cubic TaRuAs [F-43m, No. 216] by DFT-r2SCAN → volume 17 Å3/atom
hexagonal SrIr3Ga2 [P6/mmm, No. 191] by rev-vdW-DF2 → volume 18 Å3/atom
tetragonal LaNiRuGe2 [I-4m2, No. 119] by DFT-PBEsol → ρ0λ within the basal plane 21.17 10⁻¹⁶ Ω m², c-axis resistivity–mean free path product 9.863 10⁻¹⁶ Ω m², Hill-averaged Poisson ratio 0.277, speed of sound (longitudinal, polycrystalline) 5.037 km s⁻¹, polycrystalline transverse sound velocity 2.796 km s⁻¹, θD^el 356.4 K
trigonal AlB5N6 [P3m1, No. 156], P = 10 GPa by DFT-HSE06 → calculated Eg^dir 6.365 eV